HSE06 with spin-orbit coupling where it matters, at 300 K predicts that monoclinic AgBeAlTe3 (Cc) (carriers: holes) has a m*_DOS,h (HSE06) of 0.59 m0.
HSE06 with spin-orbit coupling where it matters, at 300 K predicts that hexagonal ordered TlIn0.75Al0.25S2 (P63/mmc) has a m*_DOS,h (HSE06) of 1.02 m0.
HSE06 with spin-orbit coupling where it matters, at 300 K predicts that BaIn2Te4 (Cccm) (carriers: holes) has a m*_DOS,h (HSE06) of 0.52 m0.
HSE06 with spin-orbit coupling where it matters, at 300 K gives sulvanite-type copper tantalum sulfide (carriers: holes) a m*_DOS,h (HSE06) of 1.27 m0.
HSE06 with spin-orbit coupling where it matters, at 300 K predicts that orthorhombic BeAl4P4Se (Pmn21) (carriers: holes) has a m*_DOS,h (HSE06) of 0.99 m0.
HSE06 with spin-orbit coupling where it matters, at 300 K gives orthorhombic AgBe2AlTe4 (Pmn21) (carriers: holes) a m*_DOS,h (HSE06) of 0.46 m0.
HSE06 with spin-orbit coupling where it matters, at 300 K gives monoclinic Cu2GeS3 (Cc) (carriers: holes) a m*_DOS,h (HSE06) of 1.19 m0.
HSE06 with spin-orbit coupling where it matters, at 300 K gives tetragonal Th2N2Te (P42/nmc) a m*_DOS,h (HSE06) of 4.48 m0.
HSE06 with spin-orbit coupling where it matters, at 300 K predicts that tetragonal Ag2SnBr4 (I4/mmm) has a m*_DOS,h (HSE06) of 0.80 m0.
HSE06 with spin-orbit coupling where it matters, at 300 K predicts that trigonal CaMg2P2 (P-3m1) has a m*_DOS,h (HSE06) of 0.61 m0.
HSE06 with spin-orbit coupling where it matters, at 300 K predicts that tetragonal CdBeTe2 (I-42d) has a m*_DOS,h (HSE06) of 0.55 m0.
HSE06 with spin-orbit coupling where it matters, at 300 K predicts that AgMgBeAlTe4 (Pc) (carriers: holes) has a m*_DOS,h (HSE06) of 0.58 m0.